Computed values

HfMoS₃Te (P3m1, no. 156), on the lattice of TiMoS3Te | DFT-LDA | density of states within about 0.2 eV of the Fermi level: 0.303 states/eV per atom
TiNi2 (Fd-3m), +1.6% uniaxial strain along [001] | r2SCAN meta-GGA | density of states within about 0.2 eV of the Fermi level: 1.177 states/eV per atom | energy relative to the unstrained cell: 2.153 meV/atom | uniaxial stress, positive in tension: 3.484 GPa
Si₄CGe₃ (Amm2, no. 38) | r²SCAN+SOC | density of states within about 0.2 eV of the Fermi level: 0.053 states/eV per atom
Hf₂GaAl₃ (R3̄m, no. 166) | MS2 | density of states within about 0.2 eV of the Fermi level: 0.343 states/eV per atom
BaZnAuGa₂ (Imm2, no. 44) | r2SCAN meta-GGA | density of states within about 0.2 eV of the Fermi level: 0.432 states/eV per atom | Drude plasma energy (mean over directions): 4.906 eV | resistivity times mean free path, ρλ (mean over directions): 15.31 10⁻¹⁶ Ω m²
Mg6In2N (Fm-3m) | DFT-LDA (remark: doubtful) | density of states within about 0.2 eV of the Fermi level: 0.373 states/eV per atom
In₄BiSb₃ (I4mm, no. 107) | r²SCAN-L | density of states within about 0.2 eV of the Fermi level: 0.331 states/eV per atom
LaAu2ZnGa (I-4m2) | DFT-LDA | density of states within about 0.2 eV of the Fermi level: 0.645 states/eV per atom
B2 CoGa (Pm3̄m, no. 221) | DFT-LDA | density of states within about 0.2 eV of the Fermi level: 0.685 states/eV per atom | mean Fermi velocity: 2.771 10⁵ m/s
MgRuGa (Pmmm, no. 47) | SOGGA | density of states within about 0.2 eV of the Fermi level: 0.622 states/eV per atom | mean Fermi velocity: 4.277 10⁵ m/s | shear modulus (Hill average): 53.83 GPa | Young's modulus (Hill average): 139.0 GPa | Drude plasma energy (mean over directions): 5.070 eV | resistivity times mean free path, ρλ (mean over directions): 12.09 10⁻¹⁶ Ω m²
HfPdIn (Cmcm, no. 63) | MS0 | density of states within about 0.2 eV of the Fermi level: 0.554 states/eV per atom
Cr3Si-type Nb₃Pt | WC | density of states within about 0.2 eV of the Fermi level: 1.304 states/eV per atom